First-principles data

crystal	space group	method	result
Nb2V2W3	C2/m	DFT (r2SCAN)	magnetization M 0.13 μB per atom
La3Au4Al2	C2/m	DFT (r2SCAN)	nearest-neighbour bond length d(Au–Al) 2.60 angstrom; nearest-neighbour bond length d(La–Au) 3.13 angstrom
C15H8F5NO3	P21	r2SCAN+rVV10	ΔE(VB1–VB2) 0.00 eV
Sr2YPd3Sb4	P-4m2	r2SCAN+rVV10	plasma frequency ωp 3.29 eV; r.m.s. Fermi speed 4.63 ×10⁵ m/s; ρλ 26.2 ×10⁻¹⁶ Ω m²; minimum plasma frequency 1.19 eV; highest plasma frequency ωp in any direction 3.94 eV; best-axis ρλ 19.4 ×10⁻¹⁶ Ω m²
Sc3Au2In	P-3m1	DFT (r2SCAN)	indium 5p occupation number per atom 2.9; band center ε_5p − EF of occupied In states -2.70 eV
Co7Ni5	Pmm2	DFT (r2SCAN)	elastic stiffness constant C11 388 GPa; elastic stiffness constant C12 74.6 GPa; elastic stiffness constant C13 194 GPa; elastic stiffness constant C22 377 GPa; elastic stiffness constant C23 189 GPa; elastic stiffness constant C33 285 GPa
Ba2CuSn3	Fmmm	DFT (r2SCAN)	reflectance at a wavelength of 450 nm 41 %; reflectance at a wavelength of 550 nm 44 %; reflectance at a wavelength of 633 nm 48 %; reflectance at a wavelength of 650 nm 48 %
LiGa(BO3)(OH)·H2O	Cc	r2SCAN+rVV10	average electron effective mass 0.56 m_e
NbGa	Cmcm	DFT (r2SCAN)	average interband contribution to Im(ε) in the 800–2500 nm range 37
K3NaNp2O6	C2/c	DFT (r2SCAN)	nearest-neighbour bond length d(Np–O) 2.27 angstrom; nearest-neighbour bond length d(Na–O) 2.53 angstrom; nearest-neighbour bond length d(K–O) 2.64 angstrom
Y2AgAl3	Cm	DFT (r2SCAN)	principal component of the electric field gradient at the silver site 5.06 ×10²¹ V/m²; EFG asymmetry (Ag) 0.51
Ti4GaC2	Cmcm	DFT (r2SCAN)	unscreened Drude plasma energy 3.38 eV; minimum principal-axis bare plasma energy ħω_p,min 2.65 eV; energy of the lowest plasmon mode 18.85 eV; solar-weighted absorptance of an optically thick sample 49 %; luminous transmittance of a 10 nm thick film 24 %; width of the energy range where the principal components of Re ε differ in sign 0.00 eV